| compound | space group | case | theory | remark | a_iso(³⁵Cl) [MHz] | b(³⁵Cl) (with A∥ = a + 2b) [MHz] |
|---|---|---|---|---|---|---|
| monoclinic ZrO2 | P21/c | Cl on O's site next to a vacancy of O, charge 0, spin 1/2, on the O site with 3 Zr at a mean 2.09 Å and the O site with 3 Zr at a mean 2.09 Å, about C1 symmetry, nucleus: Cl with 4 Zr at 2.42 to 3.11 Å and 2 O at 2.69 to 2.71 Å, part of the defect, 2.42 Å from the atom with the most spin | DD-PBE0 on HSE06 geometries | the isotropic part lacks core polarization | -1.66 | 1.59 |
| 4H-SiC | P63mc | pair made of a Cl-on-C substitution and a N-on-C substitution, 4H polytype, charge +1, spin 1/2, on the hexagonal site of C and the hexagonal site of C, about C1 symmetry, nucleus: Cl with 3 Si at 2.21 to 2.43 Å, part of the defect, 2.43 Å from the atom with the most spin | DD-PBE0 on HSE06 geometries | the isotropic part lacks core polarization | 50.9 | 1.97 |